First-principles data

1. tetragonal FeCo2Ir2ZnGa2 (P4mm): rVV10 density of states within about 0.2 eV of the Fermi level 0.314 states/eV per atom, spin polarisation near the Fermi level 2.53 %, largest spin moment on one atom 2.769 μB
2. MgHgGe2P4 (I-4), +1.2% uniaxial strain along [001]: r2SCAN hole mass (harmonic mean over directions) 0.296 m_e, median energy of the optical transitions 3.946 eV, energy relative to the unstrained cell 0.559 meV/atom, uniaxial stress, positive in tension 0.728 GPa
3. monoclinic PtMoO4 (P2/c): MS-PBEl theoretical band gap 0.0 eV
4. monoclinic Pb3SnSeTe2S (C2): PET-OMat-S (machine-learned potential) highest zone-centre vibration of the computed cell 177.7 cm⁻¹
5. tetragonal ordered Cd0.25Zn0.75Pt (I4/mmm): MACE-MPA-0 (machine-learned potential) elastic constant C44 62.94 GPa, Poisson's ratio (Hill average) 0.341, longitudinal speed of sound in a polycrystal 4.014 km/s, transverse speed of sound in a polycrystal 1.972 km/s, elastic Debye temperature 265.4 K
6. tetragonal Pd5Ag2Se (I4mm): PET-OMat-S (machine-learned potential) (remark: without LO-TO splitting) highest zone-center phonon frequency 227 cm⁻¹
7. rhombohedral Cd5Hg2Te7 (R3m): PET-MAD-S 1.6 (machine-learned potential) volume 35 Å³ per atom
8. triclinic C12H10As2Te2 (P1): HSE06+D3 mean electron effective mass 1.89 electron masses
9. orthorhombic Mn2Fe4CoNi5 (Pmm2), uniaxial strain ∥ [010]: -1%: PET-OMat-S (machine-learned potential) volume 11 Å³ per atom
10. SrCa5Te6 (C2/m): r2SCAN lattice constant a 7.894 Å, lattice constant b 13.67 Å, lattice constant c 7.893 Å, density 4.356 g/cm³, mean distance to the nearest neighbour 3.185 Å, β of the conventional cell 109.5 °
11. tetragonal Lu2FeGaC (P4/mmm): PBEsol volume 16 Å³ per atom
12. tetragonal Co2NiGa (P4/mmm): PET-OMat-S (machine-learned potential) (remark: doubtful: the cell is unstable against strain in DFT) elastic constant C44 98.07 GPa, Poisson's ratio (Hill average) 0.351
13. tetragonal TaRhAuZn (I-4m2): PET-OMat-S (machine-learned potential) formation energy -0.2 eV per atom
14. InAl3Se4 (P63mc), on the lattice of InAl3Te4: rev-vdW-DF2 theoretical smallest direct gap 0.475 eV
15. cubic spinel cobalt ferrite: PBEsol theoretical band gap 0.0 eV
16. triclinic C4H16B5NO11 (P1), ε_biax = +1.5% in the (001) plane, all other strains zero: r²SCAN+rVV10 (remark: doubtful: the cell isn't fully relaxed) mean electron effective mass 0.71 electron masses
17. HfOS (P213), +3% uniaxial strain along [001], other dimensions held: r2SCAN static dielectric constant 16
18. tetragonal Pt4AgPdPb2 (I4/mmm): OFR2 theoretical band gap 0.0 eV
19. triclinic C22H12O4 (P-1): rVV10 hole mass (harmonic mean over directions) 8.016 m_e
20. tetragonal ScNbP2 (P4/mmm): PET-OMAD-S (machine-learned potential) (remark: without LO-TO splitting) highest zone-center phonon frequency 379 cm⁻¹
21. monoclinic NiWSe4 (P2/c), uniaxial strain ∥ [100]: +1.5%: HSE06 volume 19 Å³ per atom
22. tetragonal SnPb9Si2 (P-4m2): PET-OMAD-S (machine-learned potential) shear modulus (Hill average) 12.19 GPa, Young's modulus (Hill average) 32.68 GPa, elastic constant C11 50.27 GPa, elastic constant C12 22.79 GPa, elastic constant C13 29.07 GPa, elastic constant C33 45.46 GPa
23. triclinic C16Cl8N2 (P-1): rVV10 mean electron effective mass 3.30 electron masses
24. Gd2Ag2In (P4/mbm): PET-OMat-S (machine-learned potential) elastic constant C44 29.04 GPa, Poisson's ratio (Hill average) 0.346, longitudinal speed of sound in a polycrystal 3.145 km/s, transverse speed of sound in a polycrystal 1.526 km/s, elastic Debye temperature 174.0 K
25. orthorhombic Hg3Be2Se4Te (Imm2): HSE06 formation energy -0.5 eV per atom
26. monoclinic Hf2TeOH2Br2 (Pm): MGGAC median energy of the optical transitions 6.149 eV
27. monoclinic Fe3Co6Ni2Pd4 (Cm), Cm configuration, 67% heteroatomic pairs: PET-OMat-S (machine-learned potential) volume 12 Å³ per atom
28. tetragonal Ca5Au4Mg (P4/mmm): SOGGA density of states within about 0.2 eV of the Fermi level 0.650 states/eV per atom
29. orthorhombic AlW3 (Immm): LDA theoretical band gap 0.0 eV
30. trigonal ordered Hf0.5Ti0.5Fe2 (P-3m1): r2SCAN (remark: doubtful) lattice constant a 4.920 Å, lattice constant c 7.973 Å, density 8.935 g/cm³, mean distance to the nearest neighbour 2.567 Å
31. rhombohedral Ba2CuO2F (R-3m): PBEsol theoretical smallest direct gap 2.252 eV
32. InAlTe2 (Pnma): PBEsol formation energy -0.3 eV per atom